cubic BaAlBr₆ (space group Fm3̄m, no. 225) was studied in r2SCAN, where its mean density of states in a window of roughly ±0.2 eV centred on EF equals 1.350 states/eV per atom. Within PBEsol, monoclinic Ta₂NbMo₆ (space group C2/m, no. 12) is found to have a mean density of states in a window of roughly ±0.2 eV centred on EF of 0.488 states/eV per atom. Within SG4, Au3In2 (space group P-3m1) is found to have a mean density of states in a window of roughly ±0.2 eV centred on EF of 0.263 states/eV per atom. Within mBEEF, hexagonal CdGa₂HfO₆ (space group P6̄m2, no. 187) (remark: doubtful: the cell isn't fully relaxed) is found to have a mean density of states in a window of roughly ±0.2 eV centred on EF of 0.093 states/eV per atom.